DFT results

Formula & Space group & Method & Theoretical energy gap [eV] \\
\hline
Rb$_2$TiTeSe$_2$ & Cmcm & HSEsol & 1.47 \\